DFT results

At the PET-OMat-S (machine-learned potential) level, V_W^0 (14-fold site) in WMoCr in P3m1, #156 (36 atoms per supercell, pure elements as reference) shows a formation energy of 3.12 eV.